{"compound": "SrCF", "space_group": "C2/m", "system": "-1.5% biaxial strain in the (001) plane", "method": "PET-MAD-S 1.6 (machine-learned potential)", "energy relative to the unstrained cell [meV/atom]": 2.572, "mean in-plane stress, positive in tension [GPa]": -1.514}
{"compound": "ReMoPBi3", "space_group": "Cm", "method": "HSE06", "density of states within about 0.2 eV of the Fermi level [states/eV per atom]": 0.502}
{"compound": "Zn2InP2", "space_group": "I4/mmm, tetragonal", "method": "PET-OMAD-S (machine-learned potential)", "lowest optical phonon at the zone centre (negative if imaginary) [cm⁻¹]": 45.07}
{"compound": "Al5As4Sb", "space_group": "I-4, tetragonal", "method": "PET-OMAD-S (machine-learned potential)", "shear modulus (Hill average) [GPa]": 35.23, "Young's modulus (Hill average) [GPa]": 89.07, "elastic constant C11 [GPa]": 102.6, "elastic constant C12 [GPa]": 39.10, "elastic constant C13 [GPa]": 47.32, "elastic constant C33 [GPa]": 94.08}
{"compound": "Rb2NaP", "space_group": "P63/mmc, hexagonal", "method": "r2SCAN", "mean electron effective mass [m_e]": 0.17}
{"compound": "Al8P5Sb3", "space_group": "Amm2, orthorhombic", "method": "PET-OMat-S (machine-learned potential)", "elastic Debye temperature [K]": 388.3}
{"compound": "CaIrIn2", "space_group": "Cmcm, orthorhombic", "method": "optPBE-vdW", "formation energy [eV/atom]": -0.47}
{"compound": "Pb3Sn2SeTe4", "space_group": "Imm2, orthorhombic", "method": "HSE06", "calculated smallest direct gap [eV]": 0.597}
{"compound": "Ti2V3Fe", "space_group": "R-3m, rhombohedral", "method": "HSEsol", "calculated band gap [eV]": 0.00}
{"compound": "TiPt2S3Se3", "space_group": "P3m1, trigonal", "system": "(0001) plane strained biaxially by -1.6%", "method": "rev-vdW-DF2", "volume [Å³/atom]": 20.2}
{"compound": "HfTiV2N4", "space_group": "Pmm2, orthorhombic", "system": "+1.6% strain along [001], no Poisson relaxation", "method": "GFN1-xTB (tight binding)", "energy relative to the unstrained cell [meV/atom]": 2.630, "uniaxial stress, positive in tension [GPa]": 4.512}
{"compound": "C18F12", "space_group": "C2/c, monoclinic", "method": "r2SCAN+D3(BJ)", "density [g/cm³]": 2.077, "mean distance to the nearest neighbour [Å]": 1.347, "lattice constant a [Å]": 24.28, "lattice constant b [Å]": 5.278, "lattice constant c [Å]": 11.14, "β of the conventional cell [°]": 95.52}
{"compound": "Cs2GeClBr3", "space_group": "Immm, orthorhombic", "system": "(001) plane strained biaxially by -1%", "method": "vdW-DF-C09", "mean electron effective mass [m_e]": 0.19}
{"compound": "Sc2SbTe", "space_group": "Pmmn, orthorhombic", "method": "r2SCAN", "density [g/cm³]": 5.425, "mean distance to the nearest neighbour [Å]": 2.941, "lattice constant a [Å]": 4.186, "lattice constant b [Å]": 6.834, "lattice constant c [Å]": 7.260, "mean distance from the Te site to its 6 nearest neighbours [Å]": 3.001}
{"compound": "C10H8BrP3O2", "space_group": "P21/m, monoclinic", "method": "r2SCAN+rVV10", "mean electron effective mass [m_e]": 2.23}
{"compound": "Sr3CaO", "space_group": "Pm-3m, cubic", "method": "vdW-DF2", "bulk modulus [GPa]": 28}
{"compound": "CoIr6Al", "space_group": "P4/mmm, tetragonal", "method": "PBEsol", "density [g/cm³]": 19.03, "mean distance to the nearest neighbour [Å]": 2.642, "lattice constant a [Å]": 3.774, "lattice constant c [Å]": 7.593, "mean distance from the Ir site to its 12 nearest neighbours [Å]": 2.674}
{"compound": "InAlBAs3", "space_group": "Pm, monoclinic", "system": "ordered Pm structure with 67% unlike-atom pairs", "method": "r2SCAN", "density [g/cm³]": 4.897, "mean distance to the nearest neighbour [Å]": 2.281}
{"compound": "Cr3AlB4", "space_group": "Pmmm", "method": "LDA", "density of states within about 0.2 eV of the Fermi level [states/eV per atom]": 0.486}
{"compound": "SrZrSbPO8", "space_group": "Cm, monoclinic", "method": "AM05", "mean electron effective mass [m_e]": 0.90}
{"compound": "γ-SeO2", "space_group": "Pmc21", "system": "-3% biaxial strain in the (001) plane, other dimensions held", "method": "rev-vdW-DF2", "remark": "doubtful", "hole mass (harmonic mean over directions) [m_e]": 1.914}
{"compound": "Cu2AuSn", "space_group": "P4/mmm, tetragonal", "method": "LDA", "remark": "doubtful: it includes the strain energy of another functional's geometry", "formation energy [eV/atom]": 0.02}
{"compound": "KNaBeGeBr6", "space_group": "R3, rhombohedral", "system": "lattice parameters set to KNaBeGeCl6 values", "method": "revM06", "calculated smallest direct gap [eV]": 6.208}
{"compound": "BaSrNb2O6", "space_group": "Fm-3m, cubic", "method": "PBEsol+DMFT", "largest lasting moment of a d shell in the paramagnet [μB]": 0.158, "largest instantaneous moment of a d shell [μB]": 1.490, "mass enhancement of the quasiparticles": 1.217}
{"compound": "RhPdAs", "space_group": "P4/nmm", "system": "+1.6% uniaxial strain along [100], other dimensions held", "method": "vdW-DF-cx", "density of states within about 0.2 eV of the Fermi level [states/eV per atom]": 0.150}
{"compound": "Na2PtF6", "space_group": "P-3m1, trigonal", "method": "PBEsol", "volume [Å³/atom]": 12.5}
{"compound": "CSe2", "space_group": "P42/mnm, tetragonal", "system": "at 0.5 GPa", "method": "TM", "remark": "doubtful", "hole mass (harmonic mean over directions) [m_e]": 0.857}
{"compound": "Ge3Bi2Te6", "space_group": "R3m, rhombohedral", "system": "at 0.5 GPa", "method": "LAK", "remark": "doubtful: the average over energy may be far from the value at the Fermi level itself, and can even change the other way", "density of states within about 0.4 eV of the Fermi level [states/eV per atom]": 0.268}
{"compound": "Au2MoO4", "space_group": "Fd-3m, cubic", "method": "LDA", "mean electron effective mass [m_e]": 1.34}
{"compound": "LiTaPtZn", "space_group": "F-43m, cubic", "method": "HSE06", "density [g/cm³]": 12.89, "mean distance to the nearest neighbour [Å]": 2.657, "lattice constant a [Å]": 6.136, "mean distance from the Ta site to its 8 nearest neighbours [Å]": 2.657}
{"compound": "Zn3SnSe2Te2", "space_group": "P4/mmm, tetragonal", "method": "HSE06", "calculated band gap [eV]": 0.00}
{"compound": "MgSnBr6", "space_group": "R-3", "method": "HSE06", "remark": "doubtful: two programs disagree under PBEsol", "Poisson's ratio (Hill average)": 0.224}